Task: estimate the RPBE ΔSCF on r2SCAN+rVV10 geometries result for a surface Ru atom (bonded to 9 Ru, and to C and W of the adsorbate; level with the adsorbate-free surface's top heavy atom; one of 2 alike) beside reacted W(CO)6 (split into C5O5W (on Ru) and CO (on Ru)) on bare Ru(0001) slab (at a coverage of 0.99/nm²) (remark: its lab check passed, but had no case like this; other products may be lower).
Answer: core-level Ru 3d5/2 binding energy (from the Fermi level, calibrated to one measured line) 279.73 eV and core-level Ru 3d5/2 binding-energy shift (relative to the substrate's own line) -0.27 eV

Q: What does LC-ωPBE-D3(BJ)/SMD//B3LYP-D4 give for Si(CH3)3–NHSiH3 + H3O⁺(aq) (Si–N acid hydrolysis, SiCN cluster model) (3 additional explicit water molecules, 1 M etchant, associative mechanism) (remark: this method missed its lab check; the change with temperature is unreliable; ωB97M-V's Si-N barriers are far below those from measured etch rates)?
A: The log10 of the Eyring rate per bond in s⁻¹ (80 °C, 1 mol/L of etchant) is 5.9 and the log10 of the Eyring rate per bond in s⁻¹ (160 °C, 1 mol/L of etchant) is 5.6.

Q: What does rev-vdW-DF2 give for CH3CH(CH3)OH on Mo(110)?
A: The shortest bond from adsorbate O to surface Mo is 2.35 Å, the C-C bond length within the adsorbate is 1.51 Å and the C-O bond length within the adsorbate is 1.50 Å.

Q: What does PBEsol on HSE06 geometries give for a substitutional Mg impurity at the Zr site (Mg_Zr) in monoclinic ZrO2 (P21/c) (spin-1/2 center with charge -1 and roughly C1 symmetry) (remark: this charge is never the stable one)?
A: The net spin on all the Mg atoms is 0.00 electrons, the net spin on all the O atoms is 1.04 electrons and the net spin on all the Zr atoms is -0.04 electrons.

Q: What does rev-vdW-DF2//r2SCAN+rVV10 give for the reaction N-H* + SiHCl3 → N-SiCl3* + H2 on amorphous Si3N4 with surface densities of 4.3 NH2 and 4.3 NH per nm² (1.16 nm² surface unit cell) (remark: r2SCAN+rVV10 missed its lab check on barriers; includes a surface proton's move; its edge-sharing tetrahedra may be unusually reactive; one patch of a glass that a learned potential made; other bonds change too; the slab has a lower form)?
A: The activation barrier (from the adsorbed state) is 0.93 eV.

Q: What does r2SCAN+rVV10 give for layered hexagonal ZnO doped with 4.17 cat% Sr, held flat (0 GPa, Zn46Sr2O48 quasirandom supercell, single configuration) (remark: the same calculation in HSE06 missed its lab check)?
A: The calculated band gap (counting any defect levels) is 1.48 eV.

Q: What does DD-r2SCAN give for a substitutional Fe impurity at the Al site (Fe_Al) in alpha-Al2O3 (R-3c) (total magnetization (μB): 2 for q = +1, 3 for q = 0, metastable minimum for q = 0) (remark: a lower electronic state was found)?
A: The transition level above valence band (+1/0) is 2.55 eV and the transition level below conduction band (+1/0) is 7.60 eV.

Task: estimate the ωB97M-V/SMD//B3LYP-D4 with no outer waters result for the neutral complex [Ta(C10H12N2O8)(OH)(H2O)] in water (square antiprismatic, singlet, ligand bound by 2 amine N and 4 carboxyl O; ligand, in any protonation state: ethylenediaminetetraacetate).
Answer: lowest Wiberg bond order from Ta to the ligand's carboxyl O 0.57, highest Wiberg bond order from Ta to the ligand's carboxyl O 0.62, lowest Wiberg bond order from Ta to the ligand's amine N 0.34, highest Wiberg bond order from Ta to the ligand's amine N 0.39, Wiberg bond order from Ta to hydroxide 0.89 and Wiberg bond order from Ta to water 0.32

Task: estimate the r2SCAN ΔSCF on r2SCAN+rVV10 geometries result for an In atom (bonded to H and 3 Cl) of intact adsorbed InCl3 on H-covered Si(100)-p(2×1) with all dimers doubly occupied (one H per dimer Si) (at a coverage of 0.85/nm²) (remark: its lab check passed, but had no case like this; its calibration, in a metal, may not carry over; at best metastable, as a reacted form is lower; less sure, as electrons probably drifted into a level that the hole pulls down).
Answer: core-level In 3d5/2 binding energy (from the vacuum level of the adsorbate-free surface, calibrated to one measured line) 450.54 eV

Task: estimate the rev-vdW-DF2 result for Hf adatom on free-standing monolayer 2H-MoS2 (remark: the same atoms are lower as another defect; not checked against measurements).
Answer: formation energy when neutral (from hcp Hf) 3.57 eV

Task: estimate the rev-vdW-DF2 result for the decomposition of surface-bound AlHF2 to surface-bound AlHF and fluorine adatom on W(110) (remark: this method missed its lab check).
Answer: activation barrier from the adsorbed reactant 0.54 eV and energy of the transition state relative to the gas-phase reactant -1.95 eV

Task: estimate the PBEsol on rescaled r2SCAN geometries (VASP) result for Zr on In's site at the intrinsic stacking fault on (111) in InSb (F-43m) (q = +1) (remark: not checked against measurements; uncertain by about 0.005 eV from the potential step across the fault).
Answer: segregation energy (on the site nearest the fault plane, negative if bound, from the side of the polar fault on which the guest's energy is lower) -0.131 eV